DFT results

Calculations on a shorted capacitor of polar (Pca21) Hf0.5Zr0.5O2 (111) between Rh(111) electrodes (6 cation planes thick, ordered alloy, fcc Rh strained to fit the film, abrupt single-domain model, polarization counted from cubic fluorite, with 1/2 O removed and 1/2 F added for each outermost cation at its top interface, polarized away from the top interface, at the interface that the polarization points toward) with r²SCAN+rVV10 (remark: not checked against measurements) yield a number of contacts per unit area between film O and electrode Rh atoms of 6.6 per nm², a d<sub>min</sub>(O_film–Rh_electrode) of 2.01 Å, a ⟨d⟩ of O(film)–Rh(electrode) contacts of 2.07 Å, a number of contacts per unit area between film Zr and electrode Rh atoms of 17.7 per nm², a d<sub>min</sub>(Zr_film–Rh_electrode) of 2.85 Å and a ⟨d⟩ of Zr(film)–Rh(electrode) contacts of 3.35 Å.